Mg₂SnSiN₄ in I4̄, nitrogen-site sulfur (SN), substituted fraction x = 1/20 by r²SCAN+D3(BJ)-ATM (remark: doubtful: it includes the strain energy of another functional's geometry) => energy of substitution 2.17 eV
Hf₂Ta₃C₅ in C2/m, carbon-site sulfur (SC) (next to 6 Hf), substituted fraction x = 1/15 by PW91 (remark: doubtful: it includes the strain energy of another functional's geometry) => energy of substitution 0.20 eV
cubic ScN, scandium-site tungsten (WSc), substituted fraction x = 1/16 by MACE-MPA-0 (machine-learned potential) => energy of substitution 2.47 eV
Pt₃PdSi₄ in Pm, palladium-site cobalt (CoPd), substituted fraction x = 1/4 by DFT (PBE) => energy of substitution -0.08 eV
Zn₅S₃Se₂ in Cm, sulfur-site iodine (IS) (site 2 of 3), substituted fraction x = 1/9 by DFT (r2SCAN) (remark: doubtful: it includes the strain energy of another functional's geometry) => energy of substitution 2.75 eV
Ge₂Si₃ in C2/m, germanium-site bismuth (BiGe) (next to 4 Ge), substituted fraction x = 1/12 by r²SCAN+rVV10 (remark: doubtful: it includes the strain energy of another functional's geometry) => energy of substitution 1.78 eV
TaWC in P3m1, carbon-site oxygen (OC), substituted fraction x = 1/9 by DFT (PBEsol) => energy of substitution -0.11 eV
rutile-type SiO₂, oxygen-site phosphorus (PO), substituted fraction x = 1/16 by SevenNet-0 (machine-learned potential) => energy of substitution 9.62 eV
InGaAlN₃ in Cm, indium-site silicon (SiIn) (site 1 of 2), substituted fraction x = 1/6 by DFT-LDA (remark: doubtful: it includes the strain energy of another functional's geometry) => energy of substitution -1.76 eV
α-Si₃N₄, silicon-site gallium (GaSi) (site 2 of 2), substituted fraction x = 1/12 by DFT (PBE) => energy of substitution 3.58 eV
Mo₂Se₃Te in P3m1, selenium-site bromine (BrSe) (site 1 of 3), doped at 1 in 12, biaxially strained by -3% in the (0001) plane by DFT-LDA (remark: doubtful: it includes the strain energy of another functional's geometry) => energy of substitution 0.78 eV
In₃La₃TlGa₂ in P3, gallium-site germanium (GeGa) (next to 3 In and 6 La), substituted fraction x = 1/6 by PET-OMat-S (machine-learned potential) => energy of substitution -0.30 eV
TiSnSSe₃, sulfur-site chlorine (ClS) in a sheet, substituted fraction x = 1/6 by MACE-MPA-0 (machine-learned potential) => energy of substitution -1.52 eV
GeSi₃ in P3m1, silicon-site aluminum (AlSi) (next to 1 Ge and 3 Si), substituted fraction x = 1/27 by DFT (r2SCAN) (remark: doubtful) => energy of substitution 0.54 eV
InAlPAs in P3m1, phosphorus-site germanium (GeP), substituted fraction x = 1/9 by SevenNet-0 (machine-learned potential) => energy of substitution 1.00 eV
LaRhGe₃ in I4mm, germanium-site tin (SnGe) (4-fold site), substituted fraction x = 1/15 by DFT (PBEsol) => energy of substitution 0.34 eV
YAl2 in Fd-3m, Si substituting for Al, 1 in 16 by DFT (PBEsol) => energy of substitution -0.19 eV
HfTi₃O₈ in P2, titanium-site tin (SnTi) (site 2 of 3), substituted fraction x = 1/6 by DFT (PBE) (remark: doubtful: it includes the strain energy of another functional's geometry) => energy of substitution 5.03 eV
Ge₃Si₅ in P3m1, germanium-site aluminum (AlGe) (site 3 of 3), substituted fraction x = 1/12 by DFT (PBE) => energy of substitution 0.53 eV
SnGe₄STe₄ in Cm, tellurium-site bromine (BrTe) (site 4 of 4), substituted fraction x = 1/12 by DFT (PBE) (remark: doubtful: it includes the strain energy of another functional's geometry) => energy of substitution 0.26 eV
HfSiC2 in P3m1, Ga substituting for Si (site 1 of 2), 1 in 8 by DFT (r2SCAN) => energy of substitution 1.90 eV
Ge3N4 in I-43d, S substituting for N, 1 in 16 by MACE-MPA-0 (machine-learned potential) => energy of substitution 1.55 eV
HfNb₃C₂N₂ in P6̄m2, nitrogen-site sulfur (SN), substituted fraction x = 1/8 by DFT (r2SCAN) => energy of substitution 2.53 eV
InGaPSb in Pm, indium-site lead (PbIn) (site 1 of 2), substituted fraction x = 1/8 by PBE+D3(BJ) (remark: doubtful: it includes the strain energy of another functional's geometry) => energy of substitution 0.93 eV